DFT results

Compound	Space group	System	Functional	Remark	Result
AlAcK2Se4	P2/m, No. 10	-	DFT (LDA)	-	computed Eg^dir 0.556 eV
IrN2	P21/c	-1.2% biaxial strain in the (010) plane	optB88-vdW	-	computed Eg^dir 1.140 eV
SnGeSi4	P3m1	at 1 GPa	DFT (LDA)	doubtful: the gap is so narrow that the bands may be crossed or inverted	computed Eg^dir 0.281 eV
Au2NaKSe2	Amm2, No. 38	-	hybrid DFT (HSE06)	-	computed Eg^dir 2.877 eV; hole effective mass (harmonic mean over directions) 0.806 mₑ; Hill shear modulus 5.04 GPa; Young's modulus (Voigt–Reuss–Hill average) 12.96 GPa; ν (Hill average) 0.286; aggregate compressional wave velocity VP 1.714 km s⁻¹
Ca2H3Br	P-3m1, No. 164	-	hybrid DFT (HSE06)	-	computed Eg^dir 2.860 eV
Sb2Se2Te	R3m, No. 160	under uniaxial strain of -3% in the [0001] direction, other dimensions fixed	HSE06+D3(BJ)	-	computed Eg^dir 0.317 eV; strain-induced change in total energy 5.119 meV atom⁻¹; axial stress under uniaxial loading (tensile positive) -2.161 GPa
Hg2Pb2S3Se	R-3m, No. 166	-	hybrid DFT (HSE06)	doubtful	computed Eg^dir 1.049 eV
Al4SrBaO8	P-31m, No. 162	-	r2SCAN+D3(BJ)-ATM	-	computed Eg^dir 5.266 eV
ZrSeTe	C2/m, No. 12	-	hybrid DFT (HSE06)	doubtful	computed Eg^dir 0.446 eV
ordered Sc0.5Al0.5N	R3m, No. 160	-	optB88-vdW	-	computed Eg^dir 2.789 eV
ordered SnS1.75Se0.25	Cm, No. 8	-	HISS	-	computed Eg^dir 2.066 eV
ordered W0.25Mo0.75Se2	P-6m2, No. 187	-1.5% [11-20] uniaxial strain	GFN1-xTB (tight binding)	doubtful: it relaxed to a cell whose proportions differ from the given one's by over 8%	computed Eg^dir 1.203 eV